Crystal; Symmetry; System; Functional; Remark; Result
YNi2Ge; -; (10-10) film, about 10 Å thick (on the ordered crystal's own axes); hybrid DFT (HSE06); -; near-Fermi-level density of states (DOS, window half-width ≈ 0.2 eV) 0.413 states/eV per atom
Ba2Si3O8(100) surface; No. 14; 12.4 Å thick; hybrid DFT (HSE06); -; "mean nearest-neighbor separation 1.754 Å; distance between the top and bottom atomic planes of the slab 11.39 Å; minimum interatomic distance 1.579 Å"
W3S4Te2; No. 8; -; rVV10; -; lowest zone-centre optic mode frequency (negative when imaginary) 81.19 cm⁻¹
Ga8Te2Se3S3; No. 1; -; r2SCAN+D3(BJ); -; "computed maximum bandgap in the neighbourhood of the Fermi energy 0.848 eV; computed energy gap between occupied and unoccupied states 0.848 eV"
Ti3Ni3GeSi2; -; thin (10-10)-oriented layer, slab thickness of about 10 Å, indexed in the ordered cell, Si atoms nearest the surface replaced with Pb; vdW-DF3-opt1; -; near-Fermi-level density of states (DOS, window half-width ≈ 0.2 eV) 0.837 states/eV per atom
La2YP2; P4/mbm; -; PET-OMAD-S (machine-learned potential); -; "C44 36.88 GPa; highest zone-center phonon frequency of the computed cell 266.9 cm⁻¹; ν_VRH 0.290; longitudinal wave velocity of the polycrystalline aggregate 4.531 km s⁻¹; polycrystalline transverse sound velocity 2.463 km s⁻¹; Debye characteristic temperature from elastic data 281.4 K"
Ca3LaY4C16; I4mm; -; DFT (r2SCAN); -; heat of formation -0.3 eV/atom
Ca2Pd6Sn; P-3m1; (0001) surface, 6.0 Å film; hybrid DFT (HSE06); -; near-Fermi-level density of states (DOS, window half-width ≈ 0.2 eV) 0.208 states/eV per atom
Ba9Bi2AsO3; No. 164; -; MACE-MPA-0 (machine-learned potential); -; heat of formation -1.5 eV/atom
CaNi2In2(001) surface; No. 12; 9.7 Å thick; rev-vdW-DF2; doubtful; near-Fermi-level density of states (DOS, window half-width ≈ 0.2 eV) 0.668 states/eV per atom
Ag2FeSnSe4; No. 31; -; DFT (PBEsol); not the ground state; highest spin magnetic moment among all atomic sites 3.118 Bohr magnetons
Ni4Zn; -; thin (110)-oriented layer, thickness ≈ 12 Å, indexed as {210} in the underlying cubic cell, Co substituted for the outermost Ni; DFT (PBEsol); -; WF 4.4 eV